DFT results

crystal; space group; system; theory; remark; calculated band gap [eV]; measured
PbZn₃SeTe₃; Amm2, No. 38; -; r2SCAN; -; 1.3; -
Mo3Co2Cu3; R32; -; PBEsol; -; 0.0; -
CoNi₅; P4/mmm, No. 123; +1% equibiaxial strain in (001); HSE03; -; 0.0; -
CaAgS2; P4/mmm; -; HSE06; -; 0.0; -
V₃IrGaTe₈; R3m, No. 160; -; PBEsol+DMFT; -; 0.0; -
Li₁₂As₂BiP; Imm2, No. 44; uniaxial strain ε = -1.2% along [010]; PBE0-1/3; -; 1.9; -
SnReF₆; R3̄, No. 148; -; PBEsol; -; 1.3; -
LiLuTe2; R-3m; -; HSE06; -; 1.7; -
HfNbCrN₃; C2, No. 5; -; PBEsol+DMFT; -; 0.0; -
ScCu₂Zn; Fm3̄m, No. 225; -; r2SCAN; -; 0.0; -
Pb₃SrTa₂O₉; P3̄m1, No. 164; -; r2SCAN; -; 3.0; -
C₁₆H₁₄IN₃Te₂; P1, No. 1; -; r2SCAN+rVV10; doubtful: the cell isn't fully relaxed; 2.1; -
CrMoN₂; P4/mmm, No. 123; at 9 GPa; HSE06; doubtful; 0.0; -
hexagonal WC; P6̄m2, No. 187; uniaxial strain ε = +1.5% along [112̄0]; HSE06; -; 0.0; unstrained WC (P-6m2): band gap 0 eV (a metal, no gap)
Hf₈Mo; I4/mmm, No. 139; -; LDA; -; 0.0; -
In2Al2NAs3; Pmm2; on the lattice of In2Al2NP3; HSE06; doubtful; 0.2; -
Be₂AsN₃; Cmc2₁, No. 36; -; HSE06; -; 5.1; -
NpAlGa; P6/mmm, No. 191; ordering with P6/mmm symmetry, 40% of pairs unlike; HSE06; -; 0.0; -
Ba5In; P4/mmm; -; HSEsol; -; 0.0; -
Ta3W2Nb3; Imm2; at 8 GPa; PBEsol; -; 0.0; -
Sc₂SiSe; R3̄m, No. 166; uniaxial ε_[112̄0] = +3%, ε⊥ = 0; HSE06; -; 0.0; -
ZrCl₂; Fmm2, No. 42; -; r2SCANh+SOC; -; 1.4; -
MgScIr₄; F4̄3m, No. 216; lattice parameters set to MgYIr₄ values; HSE12s; -; 0.0; -
TaRu₇; Fm3̄m, No. 225; -; revTPSS; -; 0.0; -